Ru(cyclo-CCHCHCHCHCH)* → Ru* + cyclo-CCHCHCHCHCH* on Ru(0001) / RPBE//rev-vdW-DF2 (remark: this method puts whole depositions too far uphill) / reaction energy (each species adsorbed separately): 0.09 eV
dissociation of adsorbed BHOC(CH3)(CHC(CH3)(O)) into acac* and BH* on Mo(110), acac: acetylacetonate / rev-vdW-DF2 (remark: not checked against measurements) / reaction energy (each species adsorbed separately): -0.18 eV
methylated amorphous SiO2 (a model of SiOCH), with 2.8 Si-CH3 and 1.4 OH per nm², reaction [C4H11O3Si]* + Ru(tmm)(CO)3 → [C4H11O3Si]Ru(tmm)(CO)2* + CO (Ru(tmm)(CO)3 = tricarbonyl(trimethylenemethane)ruthenium) at a full inhibitor layer of butyltrihydroxysilane (bound by Si(nBu)(OH)3 → SiC4H11O3* + H*; 2.8 per nm²), 1.45 nm² cell / ωB97M-V//r2SCAN+rVV10 (remark: not checked against measurements; one patch of a glass that a learned potential made; the slab may have a lower form) / reaction energy (from the separated reactants to the adsorbed products): 0.53 eV / reaction energy (from the separated reactants to the separated products): 0.67 eV
amorphous TiO2 surface with an OH density of 4.1 nm⁻², reaction [C2H5O]* + HfCl4 → Cl* + [C2H5O]HfCl3 at a full inhibitor layer of ethanol (bound by EtOH + OH* → C2H5O* + H2O; 4.1 per nm²), less one molecule per cell,, 1.46 nm² cell / rev-vdW-DF2//r2SCAN+rVV10 (remark: not checked against measurements; one patch of a glass that a learned potential made) / reaction energy (from the separated reactants to the separated products): -0.12 eV